DFT results

Ag diffusion in bulk Ir by r2SCAN (remark: this method missed its lab check) => energy of the substitutional Ag above the most stable state of Ag there 0.00 eV, energy of the pair of substitutional Ag and a vacancy on Ir sites above the most stable state of Ag there 1.46 eV